Simulation summary

Formula	Space group	experimental value	Method	Formation energy from the elements [eV atom⁻¹]
beta-Zn2P2O7	C2/m	Zn2P2O7 (C2/c): formation enthalpy -600 kcal/mol (single crystal, 298.15 K)	hybrid DFT (HSE06)	-2.10
HfTi2TaN4	P4/mmm	-	DFT (r2SCAN)	-1.69